First-principles data

crystal, space group, method, remark, elastic constant (C44) [GPa], elastic constant (C55) [GPa], elastic constant (C66) [GPa]
ScZn₂In, "Cmcm, no. 63", r2SCAN, elastically unstable, 7.7, 26.5, -11.4